Computed values

formula	symmetry	system	theory	remark	result
MgCdTe2	Pmn21	Cd vacancy	r²SCAN+rVV10 with HSE06 band edges	-	(-1/-2) double acceptor level above the valence band 1.13 eV; (-1/-2) double acceptor level below the conduction band 1.23 eV
Sc3P2 (101)	Pnma	top layer Sc, then Sc and ScP2	r²SCAN	-	workfunction 3.00 eV
Co3Sb4O6F6 (02-21)	R3	top layer half a plane of O2F2, then 2 Sb, from the bulk band edges	HSE06	-	conduction band minimum below the vacuum level 3.10 eV
C11H16Cl3N5Pd	P-1	S on Cl's site, site 2i at 0.05 0.89 0.79, in equilibrium with the phases into which the crystal would decompose	r²SCAN+rVV10 with HSE06 band edges	-	formation energy (charge 0, Fermi level at VBM) 0.59 eV; formation energy (charge -1, Fermi level at VBM) 2.81 eV
WSeS (0001)	P-3m1	top layer S, then W	r²SCAN+rVV10	-	outward shift δz of outer S atoms with respect to mid-slab 0.00 Å
CoMgBO4	Pnma	-	r²SCAN	-	average volume per atom 8.6 Å^3/atom
SrLi2GeS4	I-42m	-	r²SCAN with HSE06 band edges	-	E_C − E_F at the n-type dopability limit 0.68 eV
Ag2SnTe2Se	Cmc21	F on Se's site, in the growth that favours it most	r²SCAN+rVV10 with HSE06 band edges	-	formation energy (charge +1, Fermi level at VBM) 1.64 eV; formation energy (charge -1, Fermi level at VBM) 1.43 eV
BaAu2SiSe4	I222	(010) surface, ending in 2 Se over BaAu2Si, from the bulk band edges	r²SCAN+rVV10	-	ionization energy 5.12 eV
Ca2Ge3O8 (31-1)	C2/m	top layer 2 O, then Ge	r²SCAN	-	outward shift δz of outer O atoms with respect to mid-slab -0.03 Å
Sn2Te5	C2/m	(100) surface, ending in SnTe over Te	r²SCAN+rVV10	-	outward shift δz of outer Te atoms with respect to mid-slab -0.13 Å; outward shift δz of outer Sn atoms with respect to mid-slab 0.05 Å
RuLaBa2O6 (11-20)	R-3	top layer half a plane of O, then O, from the bulk band edges	HSE06	-	ionization energy 5.97 eV
KH3Se2O8	P21/c	interstitial H	HSE06	-	(+1/-1) transition level above the valence band 2.80 eV; (+1/-1) transition level below the conduction band 3.03 eV
LaAs2	P21/c	Sn on As's site, site 4e at 0.28 0.62 0.45	r²SCAN+rVV10 with HSE06 band edges	-	number of unpaired electrons per defect of charge 0 1; number of unpaired electrons per defect of charge -1 0.00
AgAl0.75Ga0.25Se2	I-42d	random alloy	r²SCAN	-	mixing enthalpy ΔH_mix 0.6 meV/atom; interaction parameter Ω 0.013 eV per shared site; volumetric mass density 5.11 g/cm³; departure of the cell volume from Vegard's law (positive if larger) 0.0 %
SmTe3	Cmcm	neutral Te vacancy, site 4c at 0 0.93 0.25, Te-rich	r²SCAN+rVV10	-	formation energy E_f 0.64 eV
Be4Te3Se	P-4m2	Sb on Te's site, site 1a at 0 0 0, in the growth that favours it most	r²SCAN with HSE06 band edges	-	ΔH_f (E_F = E_VBM + E_g/2) 0.54 eV
kieserite-type ZnSeO4·H2O (111)	-	top layer H, then H, O, O and O, from the bulk band edges	HSE06	-	conduction band minimum below the vacuum level 3.84 eV
β-BeO	-	beryllium interstitial, growth conditions giving the lowest defect formation energy	r²SCAN with HSE06 band edges	further charges may be stable	formation energy (charge -4, Fermi level at VBM) 40.14 eV
ScCoP	Pnma	(100) surface, ending in Sc over Co	r²SCAN	-	sphere-integrated magnetic moment of the topmost cobalt atoms 1.26 Bohr magnetons
kieserite (MgSO4·H2O)	-	magnesium monovacancy	r²SCAN with HSE06 band edges	-	PL FWHM (300 K, electron capture, initial charge -1) 0.96 eV
Ir2Ni3 (10-11)	R-3m	top layer half a plane of Ni, then Ni and Ir	r²SCAN	-	outward shift δz of outer Ni atoms with respect to mid-slab -0.26 Å
Mg2SrAs2	P-3m1	arsenic interstitial	r²SCAN+rVV10 with HSE06 band edges	further charges may be stable	(+3/+2) triple donor level above the valence band 0.22 eV; (+3/+2) triple donor level below the conduction band 1.73 eV; (+2/+1) double donor level above the valence band 0.41 eV; (+2/+1) double donor level below the conduction band 1.54 eV; (+1/0) donor level above the valence band 0.96 eV; (+1/0) donor level below the conduction band 1.00 eV
BaGeSiS4	P21/m	interstitial H	r²SCAN+rVV10 with HSE06 band edges	-	(+1/-1) transition level above the valence band 1.83 eV; (+1/-1) transition level below the conduction band 1.57 eV
VBiCa2O6	Cmc2_1	oxygen monovacancy, Wyckoff site 8b, x = 0.15, y = 0.5, z = 0.75	r²SCAN with HSE06 band edges	further charges may be stable	ZPL (h⁺ capture at q = 0) 2.23 eV; Franck–Condon shift for hole capture at charge 0 0.87 eV; ⟨ħω⟩ (h⁺ capture, initial q = 0) 43 meV; lower limit of the Huang-Rhys parameter for hole capture at q = 0 20.4; ΔE_b (classical, nonradiative hole capture, q = 0) 0.52 eV; emission peak energy for radiative hole capture in charge state 0 1.35 eV
CrLaSrO4 (110)	I4mm	top layer half a plane of O, then SrLaCrO2, from the bulk band edges	HSE06	-	ionization energy 5.69 eV
PtN2	Pa-3	O on N's site, in equilibrium with the phases into which the crystal would decompose	r²SCAN with HSE06 band edges	-	ΔH_f (E_F = E_VBM + E_g/2) 1.07 eV
Zn(NH3)CO3	Pna21	Li on Zn's site	r²SCAN+rVV10 with HSE06 band edges	further charges may be stable	number of unpaired electrons per defect of charge 0 1; number of unpaired electrons per defect of charge -1 0.00
PbYb (100)	P4/mmm	top layer half a plane of Pb, then Yb	r²SCAN	-	mean of the two principal surface stresses (tension positive) 0.0 N/m
Co3W (10-11)	P-6m2	top layer W, then Co	r²SCAN	-	workfunction 4.46 eV
stannite HgCu2SiTe4	I-42m	neutral mercury monovacancy, Hg-rich limit	r²SCAN+rVV10	-	formation energy E_f 0.52 eV
Nb0.722V0.278Si2	P6_222	random mixed crystal	r²SCAN	-	ΔH_f -0.49 eV atom⁻¹